Mg₉La₁₇Y in I4mm was studied in r2SCAN+SOC, where its density of states within about 0.4 eV of the Fermi energy equals 1.157 states/eV per atom. Within PBEsol, neutral interstitial rhodium in LiRhSe₂ in P3̄m1 (vs. pure elements, 36 atoms/cell) is found to have an energy of formation of 2.10 eV. A neutral vacancy on the lead sublattice (site 2 of 2) in Pb₃Sn₂S₅ in Immm (vs. pure elements, 30 atoms/cell) was studied in HSE06 (remark: doubtful: it includes the strain energy of another functional's geometry), where its energy of formation equals 1.18 eV. Within LDA, the (001) surface of Ca₂Ni in Cmcm (9.9 Å thick film) is found to have a density of states within about 0.2 eV of the Fermi energy of 0.712 states/eV per atom. The (112̄0) surface of TaNb₂WC₄ in R3m (7.8 Å thick film) was studied in r2SCAN, where its average nearest-neighbour interatomic distance equals 2.104 Å, its film thickness measured between the outermost atomic centers equals 6.460 Å and its minimum atomic pair distance r_min equals 1.998 Å. The (001) surface of VAlF₅ in Immm (3.8 Å thick film) was studied in r2SCAN+D3(BJ)-ATM, where its valence band maximum below the vacuum level equals 7.72 eV. Within HSE06, indium on the zinc site in pyrite-type ZnO₂ (1 of 16 replaced) is found to have a ΔE_sub of 0.42 eV. HfZr₅Al₆ in Imm2 (close dopant pair) was studied in HSE06, where its density of states within about 0.4 eV of the Fermi energy equals 0.517 states/eV per atom. Ba₄TeSeH₄ in Cmmm was studied in GLLB-SC, where its electron band mass equals 0.49 m0. Within r2SCAN, a neutral vacancy on the nickel sublattice (next to 3 Ni and 3 Si) in Sr₂Ni₄GeSi in P3̄m1 (32-site supercell) is found to have a density of states within about 0.4 eV of the Fermi energy of 0.565 states/eV per atom. Within PET-OMAD-S (machine-learned potential), the (11-20) surface of SnHgS2 in P-3m1 (3.6 Å film) (remark: doubtful) is found to have an E_surf of 0.21 J/m^2. Within PBEsol, V₃Cr₃Ge₂ in R32 is found to have a stiffness matrix element C33 of 389.4 GPa, a stiffness matrix element C44 of 140.7 GPa, a Poisson's ratio from the Hill-averaged bulk and shear moduli of 0.258, an isotropic aggregate VP of 7.245 km s⁻¹, a speed of sound (shear waves, polycrystal) of 4.136 km s⁻¹ and a Debye temperature (elastic) of 594.1 K.